Within r2SCAN+rVV10, the Ag(001)–rutile-structured IrO<sub>2</sub>(100) interface is found to have an ideal work of separation (W<sub>sep</sub>) of 1.65 J m-2, an interfacial work of adhesion (bounded above by 2γ of the metal) of 1.65 J m-2, a Young contact angle θ<sub>Y</sub> of 74 degrees and a vertical distance across the interface of 1.63 Å.
H interstitial at the C49-TiSi<sub>2</sub>(021)/Si(110) interface (areal density 1.19 × 10¹⁴ cm⁻²) was studied in HSE06 (remark: an idealized interface; the same calculation in r2SCAN failed its lab check), where its change in n-type Schottky barrier height (doped − undoped) equals -0.11 eV.
Within r2SCAN+rVV10, P63/mmc Ti2AlN(0001) on P-4m2 InGaSb2(100) [zincblende (110)] (remark: this method failed a lab check: work of separation) is found to have a separation work of 2.69 J m-2.
Within r2SCAN with HSE06 band edges, the TaN/InAlAs<sub>2</sub>(001) metal-semiconductor junction (remark: this method failed a lab check: a barrier's change between two contacts on one III–V crystal; this method failed a lab check: a barrier's change between two nitrides or other such compounds on Si or Ge) is found to have an n-type Schottky barrier height of 0.86 eV and a p-type Schottky barrier height of 0.50 eV.
Within r2SCAN+rVV10, P6<sub>3</sub>/mmc Nb<sub>4</sub>AlC<sub>3</sub>(0001) on a Fm-3m RbF(100) substrate is found to have a smallest cross-interface atomic separation of 1.77 Å and an interfacial dipole of 3.66 eV.
In0.8125Al0.1875P0.875Sb0.125/InP on InP(110) was studied in HSE06 + spin-orbit coupling, where its conduction-band offset (InP minus In<sub>0.8125</sub>Al<sub>0.1875</sub>P<sub>0.875</sub>Sb<sub>0.125</sub>) equals -0.127 eV, its valence-band offset (In<sub>0.8125</sub>Al<sub>0.1875</sub>P<sub>0.875</sub>Sb<sub>0.125</sub> minus InP) equals 0.212 eV, its calculated bandgap of In<sub>0.8125</sub>Al<sub>0.1875</sub>P<sub>0.875</sub>Sb<sub>0.125</sub> equals 1.300 eV and its calculated bandgap of InP equals 1.384 eV.
Within r2SCAN, a film of Ru<sub>3</sub>Ta on amorphous SiO<sub>2</sub> (remark: a learned potential made the glass) is found to have an effective gate work function φ<sub>m</sub>,eff of 4.343 eV, a Φ<sub>m</sub> of the separated electrode of 4.327 eV and an ideal work of separation with unrelaxed surfaces of 1.329 J m-2.
a LaAl<sub>0.25</sub>Sc<sub>0.75</sub>O<sub>3</sub>/AgTaO<sub>3</sub> heterostructure on AgTaO<sub>3</sub>(001) was studied in a dielectric-dependent hybrid + spin-orbit coupling (remark: this method failed a lab check: barrier for electrons), where its conduction-band offset (AgTaO<sub>3</sub> minus LaAl<sub>0.25</sub>Sc<sub>0.75</sub>O<sub>3</sub>) equals -2.412 eV.
1L-WTe<sub>2</sub>/1L-HfSe<sub>2</sub> was studied in r2SCAN+rVV10 with HSE06 band edges (remark: unreliable, as it has next to no gap), where its conduction-band offset (WTe<sub>2</sub> minus HfSe<sub>2</sub>) equals 1.067 eV.
In0.125Al0.5Ga0.375As/In0.375Ga0.625P on GaAs0.9375Sb0.0625(001) was studied in HSE06 + spin-orbit coupling, where its conduction-band offset (In<sub>0.375</sub>Ga<sub>0.625</sub>P minus In<sub>0.125</sub>Al<sub>0.5</sub>Ga<sub>0.375</sub>As) equals -0.118 eV, its valence-band offset (In<sub>0.125</sub>Al<sub>0.5</sub>Ga<sub>0.375</sub>As minus In<sub>0.375</sub>Ga<sub>0.625</sub>P) equals 0.167 eV, its calculated bandgap of In<sub>0.125</sub>Al<sub>0.5</sub>Ga<sub>0.375</sub>As equals 1.831 eV and its calculated bandgap of In<sub>0.375</sub>Ga<sub>0.625</sub>P equals 1.881 eV.
P21/c GeS2(001) on P-421m BaS3(101) was studied in r2SCAN+rVV10, where its separation work equals 0.28 J m-2, its smallest cross-interface atomic separation equals 3.00 Å and its interfacial dipole equals 0.04 eV.
Fm-3m SrF<sub>2</sub>(111) on a P6<sub>3</sub>/mmc Ru(0001) substrate was studied in r2SCAN+rVV10 (remark: this method missed its lab check), where its film's out-of-plane static permittivity equals 6.40.